Computed values

When triclinic ZrAlCaF9 [P1, #1] is calculated with hybrid DFT (HSE06), the computed Eg is 8.51 eV. We ran an optimally tuned hybrid (PBE-based, with a spin-orbit correction) on orthorhombic La4O4Se3 [Amm2, #38] and found that its excess of the minimum direct energy gap over Eg as predicted by the optimally tuned hybrid is 0.00 eV. We ran HSE06, changed by as much as spin-orbit coupling changes PBE's on monoclinic BiNaO2 [C2/c, #15] (gap: HSE06, wavelength: 589, thickness: 500) and found that its computed E_gap with SO coupling is 2.06 eV. We ran DFT (r2SCAN) on hexagonal PdCo3 [P63/mmc, #194] and found that its maximum magnetic moment on an individual atom is 2.05 Bohr magnetons, its Js is 1.46 T, its magnitude of the spin polarisation of the Fermi-level density of states is 38 % and its E(lowest non-FM order) − E(FM) is 95 meV per magnetic atom. We ran DFT (r2SCAN) on orthorhombic In4Pt2La5 [Pbam, #55] and found that its maximum magnetic moment on an individual atom is 0.11 Bohr magnetons, its Js is 0.01 T and its magnitude of the spin polarisation of the Fermi-level density of states is 6 %. When orthorhombic PbSr3H2 [Cmcm, #63] is calculated with r²SCANh, the computed Eg is 0.74 eV. When SmAgSn [P63mc] is calculated with DFT (PBE) (remark: 4f moments left out), the magnetic moment per atom is 0.00 μ_B/atom. When K4HfSe4 [I-42m] is calculated with hybrid DFT (HSE06), the computed smallest direct band-gap energy Eg,dir is 3.46 eV and the D_calc is 2.43 g/cm³.